First-principles data

Calculations on a La1 O3 Y1(11-20) slab (P3m1, #156) (3.8 Å thick film) with HSE06@PBE yield a calculated minimum direct band gap of 4.577 eV.
With r²SCAN, we obtain for a neutral oxygen self-interstitial in Ge1 Hf2 O8 Sn1 (Immm, #71) (36-atom simulation cell) a displacement d_max of the most displaced host atom of 0.610 angstrom.